Simulation summary

[PBEsol on HSE06 geometries] m-ZrO2, H-F pair (H_{i}–F_{i}), charge -1, spin 1/2, about C1 symmetry, nucleus: Zr with 7 O at 2.06 to 2.23 Å, 3.42 Å from the atom with the most spin (remark: hardly checked against measurements for such a metal; this charge is never the stable one; the orbital term is left out, and may be large; the isotropic part lacks core polarization): axial hyperfine parameter b of ⁹¹Zr (defined by A∥ = a + 2b) = 1.33 MHz
[DD-PBE0 on HSE06 geometries] HfZrO4 (Pc), vacancy of Zr, polar orthorhombic phase, Hf and Zr in alternate (001) planes, charge -3, spin 1/2, about C1 symmetry, nucleus: Zr with 7 O at 2.03 to 2.28 Å, 3.2 Å from the atom with the most spin (remark: this charge is never the stable one; the isotropic part lacks core polarization): axial hyperfine parameter b of ⁹¹Zr (defined by A∥ = a + 2b) = -0.15 MHz